Simulation summary

Q: What does one-shot HSE06 on r²SCAN+rVV10 orbitals and geometries give for a free-standing (110) film of 6 cation layers cut from tetragonal (P42/nmc) ZrO2 (indexed on a 3.6 × 3.6 × 5.2 Å cell, with 2 HF taken up on each face per 26 Å² cell) (remark: not checked against measurements; sensitive to the arrangement of H; the k-mesh can miss a band edge)?
A: The ionisation energy (mean of both faces) is 8.27 eV, the electron affinity E_vac − E_C (avg. of both sides) is 2.30 eV and the calculated band gap (counting any surface states) is 5.98 eV.